formula & space group & case & functional & remark & result \\
\hline
Mg2ZnSi2 & P2/c, #13 & (001) face, film thickness 13.3 Å & PBE+D4 & - & electron work function 3.69 eV \\
layered hexagonal AlN & P63/mmc & Ga substituting for Al, 1 in 16 & DFT (PBEsol) & - & substitution energy E_sub 2.29 eV \\
SnCuO2 & P4mm, #99 & sheet, 1L nanosheet & rVV10 & - & mean nearest-neighbour distance 2.037 Å; height difference Δz between the highest and lowest atoms 1.580 Å; lattice parameter a 3.847 Å \\
TiPtSe2Te2 & - & Bi-on-Te substitution (BiTe) (next to 3 Ti) in a sheet, 1 in every 8 substituted & DFT (r2SCAN) & doubtful & electron work function 5.24 eV \\